DFT results

1. orthorhombic Ru2NiPtAl4 in Cmmm, no. 65: r2SCAN-L (remark: doubtful: it includes the strain energy of another functional's geometry) energy of mixing from RuPtAl2 and RuNiAl2 in the P4/mmm structure -0.667 meV/atom